AlN/In0.125Al0.875N on In0.03Ga0.97N(0001) by HSE06 + SOC => ΔE$_c$ (In$_{0.125}$Al$_{0.875}$N relative to AlN) -0.759 eV, computed band gap of AlN 5.01 eV, computed band gap of In$_{0.125}$Al$_{0.875}$N 4.30 eV
P63/mmc Co(0001) on P-3m1 MgI2(0001) by r2SCAN+rVV10 (remark: this method failed a lab check: work of separation) => interface separation energy 0.378 J/m^2
hexagonal Ti(0001)/tetragonal ZrO$_2$(001) interface by r2SCAN+rVV10 with HSE06 band edges (remark: this method failed a lab check: a barrier's change between two metals on one substrate) => n-SBH 0.633 eV, p-SBH 5.06 eV
Os/amorphous HfO$_2$ interface by r2SCAN with HSE06 band edges (remark: a learned potential made the glass; doubtful) => p-SBH 3.47 eV